DFT results

When BiIn (P6$_{3}$/mmc, no. 194) is calculated with DFT (r2SCAN), the N(E) within ~0.2 eV of E$_{F}$ is 0.530 states/eV per atom and the mean carrier speed at the Fermi energy is 8.415 10⁵ m/s.

We ran hybrid DFT (HSE06) on Cu$_{2}$PtSc$_{2}$ (I4/mmm, no. 139) and found that its N(E) within ~0.2 eV of E$_{F}$ is 0.354 states/eV per atom.

We ran v2-sregTM on F$_{6}$InV (Fm-3m, no. 225) (remark: doubtful: the average over energy may be far from the value at the Fermi level itself, and can even change the other way) and found that its N(E) within ~0.2 eV of E$_{F}$ is 1.008 states/eV per atom.

We ran AM05 on Ge$_{4}$InNi$_{3}$Y$_{2}$ (P-4m2, no. 115) (remark: doubtful) and found that its N(E) within ~0.2 eV of E$_{F}$ is 0.342 states/eV per atom.